Calculations on the (331) surface plane of cubic Er2O7V2 (Fd-3m, No. 227) with r²SCAN yield a specific surface energy of 1.1 J m-2.
Calculations on the (111) surface of TiFe (Pm-3m) (no spin) with r²SCAN yield a specific surface energy of 3.2 J m-2.
With r2SCAN+rVV10, we obtain for the (111) surface plane of orthorhombic Pt2Rh (Cmcm, No. 63) a specific surface energy of 2.5 J m-2.
With r²SCAN, we obtain for the (100) surface of Nb35WN18 (Cm) a specific surface energy of 3.1 J m-2.
Calculations on the (11-2) surface plane of monoclinic Ca2MgMoO6 (P2_1/c, No. 14) with r²SCAN yield a specific surface energy of 1.2 J m-2.
Calculations on the (001) surface plane of tetragonal MoO5Si (P4/n, No. 85) with r2SCAN+U+rVV10 yield a specific surface energy of 0.4 J m-2.
With r²SCAN, we obtain for the (011) surface plane of monoclinic ClF5H4N2Zn4 (Pm, No. 6) a specific surface energy of 0.2 J m-2.
Calculations on the (11-20) surface of GdCd7Zn8AsTe7Se8 (R3m) with r2SCAN+rVV10 yield a specific surface energy of 0.5 J m-2.
With r2SCAN+U+rVV10, we obtain for the (001) surface plane of tetragonal CuLiO2 (I4_1/amd, No. 141) a specific surface energy of 0.4 J m-2.
Calculations on the (201) surface of Zn15Sn8GeSi8As32 (P-4) with r²SCAN yield a specific surface energy of 0.7 J m-2.
Calculations on the (110) surface plane of monoclinic AsC3F8N3 (C2/c, No. 15) with r2SCAN+rVV10 yield a specific surface energy of 0.1 J m-2.
Calculations on the (103) surface of CdIn2SnAs4 (I-42m) with r2SCAN+rVV10 yield a specific surface energy of 0.7 J m-2.